## trigonal AgAuNiSn (P3m1), under 5 GPa pressure
HSE results
remark: doubtful
mean Fermi velocity: 5.755 10⁵ m/s

## orthorhombic SmPtGe (Cmcm)
HISS results
computed band gap: 0.0 eV